Calculations on Sc2Ge2S5 (#164) with r2SCAN+rVV10 yield a bulk elastic modulus of 46 GPa.